Computed values

formula  symmetry  system  functional  remark  result
alpha-aluminum(III) oxide  -  Zr–Ca complex (Zr_Al–Ca_Al), charge +2, spin 1, about C1 symmetry, nucleus: Al with 6 O at 1.80 to 2.19 Å, 2.19 Å from the atom with the most spin  PBEsol on HSE06 geometries  -  ²⁷Al quadrupolar coupling constant -6.56 MHz; site spin magnetisation (Voronoi-cell integration) -0.002 electrons
amorphous oxide with a metal composition of In:Ga:Zn = 4:1:1  -  In atom (bonded to 5 O; to 6 O without the defect; 2.51 Å from the defect) at an O vacancy (charge +2; the missing O was bonded to 4 In; nearest metals In at 2.2 Å, In at 2.5 Å, In at 2.5 Å, In at 2.6 Å and In at 3.1 Å)  r2SCAN  such values missed their lab check, which had only other elements; a learned potential made the glass  ¹¹⁵In C_Q 195 MHz; quadrupolar asymmetry parameter η_Q 0.42
B-diniobium pentoxide  -  Ca atom occupying a Nb lattice site  r2SCAN with HSE06 band edges  the host's gap is unsure; the carriers probably lie mostly on the host's atoms  E(-1/-3) - E_VBM 1.46 eV
β-gallium sesquioxide  C2/m, No. 12  Co atom occupying a Ga lattice site, charge 0, on the Ga site with 6 O at 1.94 to 2.07 Å, atom: O with 3 Ga at 1.87 to 2.08 Å and 1 Co at 1.93 Å, 1.9 Å from the defect  HSE06 ΔSCF on r2SCAN geometries  such values missed their lab check; the ground state's spin is unsure  oxygen 1s core-electron binding energy minus its value at the same site in the defect-free lattice 0.06 eV; O 1s core-level binding energy shift relative to the average over O sites in the perfect crystal 0.16 eV
cubic ScAl  Pm-3m, No. 221  vacancy-mediated migration of Os, Al-site substitutional–vacancy pair, vacancy also on the Al site  RPBE on r2SCAN geometries  not checked against measurements; activation energies built on it missed their lab check  E_m (3D) 2.65 eV; highest transition-state energy among the impurity hops, referenced to the ground-state impurity–vacancy complex 2.65 eV
elementary step SiCl3OH* → SiCl3* + OH* over Mo/Si-terminated MoSi2(110) (tetragonal phase)  -  -  rev-vdW-DF2  not checked against measurements  ΔE of reaction with adsorbates at infinite separation 0.17 eV
reaction SiH2I2* → SiH2I* + I* on Si-terminated TaSi2(10-12) precovered with 6.5 I per nm²  -  A = 1.53 nm²  rev-vdW-DF2  the barrier may be far too high, as the path may not begin at the reactant's lowest pose; the layer rearranges into a higher form than its reference, and a lower one may exist; the search may have missed a lower arrangement of the layer  r(I···Si) of the scissile bond in the transition structure 3.01 angstrom; magnitude of the imaginary frequency at the transition state in the rigid-slab approximation 7 cm-1; transition-state net Bader charge of the adsorbate -0.33 e; ΔZPE‡ (forward) -0.03 eV
the gas-phase abstraction Al(C2H5)3 + Cl → Al(C2H4)(C2H5)2 + HCl  -  -  ωB97M-V//ωB97X-D3(BJ)  -  ΔH_rxn at 298 K -71.5 kJ/mol; reaction Gibbs free energy (T = 100 °C, p = 1 bar) -78.3 kJ/mol; reaction Gibbs free energy (T = 200 °C, p = 1 bar) -81.0 kJ/mol; reaction Gibbs free energy (T = 300 °C, p = 1 bar) -84.0 kJ/mol; reaction Gibbs free energy (T = 400 °C, p = 1 bar) -87.0 kJ/mol
reaction Rh(acac)(cod)* → Rh(cyclo[CCH2CH2CHCHCH2CH2CH])(acac)* + H* on Rh(211) precovered with 5.6 Al per nm²  -  1.78 nm² cell, acac: acetylacetonate, cod: 1,5-cyclooctadiene  rev-vdW-DF2  this method missed its lab check on clean surfaces' barriers; the clean surface was searched harder than the layer  transition-state energy relative to that on the clean surface, both referenced to the gas phase 0.69 eV
Cl-terminated Si(100)-(2×1) (one Cl per dimer atom)  -  recoil ejection of Si from the surface, Si kicked along the outward surface normal with 13.44 eV, bonded by 4 Si-Si bonds, 3.15 Å beneath the topmost atom, 1.18 nm² supercell, T = 0 K, single trajectory  r2SCAN molecular dynamics  -  kinetic energy of Si along the surface normal at t = 59.55 fs 1.57 eV; kinetic energy of Si along the surface normal at t = 75.25 fs 1.37 eV; kinetic energy of Si along the surface normal at t = 93.17 fs 0.98 eV; kinetic energy of Si along the surface normal at t = 114.98 fs 0.62 eV; kinetic energy of Si along the surface normal at t = 142.18 fs 0.49 eV; kinetic energy of Si along the surface normal at t = 170.3 fs 0.36 eV
a-Ga-Zn-O (cation ratio Ga:Zn = 5:1)  -  Ga atom (with a share of the trapped electrons; neighbours O at 1.86, 1.90 and 1.94 Å; nearest metal Ga at 2.46 Å; 1.56 Å from the defect) at an O vacancy (charge 0; the missing O was bonded to 3 Ga and 1 Zn; nearest metals Ga at 1.6 Å, Ga at 1.8 Å, Ga at 2.1 Å, Zn at 2.7 Å and Ga at 3.5 Å)  LAK on r2SCAN geometries  such values missed their lab check; a learned potential made the glass  C_Q(⁷¹Ga) -19.1 MHz; quadrupolar asymmetry parameter η_Q 0.57
bare Ge(100), with buckled dimers (p(2×2))  -  surface Ge atom (bonded to 3 Ge, and to Al of the adsorbate; 0.2 Å below the adsorbate-free surface's top heavy atom; one of 2 alike) beside the adsorbed product of the step AlMe3 → AlMe2* + Me*, coverage 0.78 per nm²  r2SCAN on r2SCAN+rVV10 geometries  the product may have lower forms  ground-state partial charge on Ge from Bader analysis -0.41 e; Ge Bader charge (core-hole state, incl. hole charge) -0.64 e; range (max − min) of Ge 3d5/2 shifts over like atoms in the initial-state approximation 0.20 eV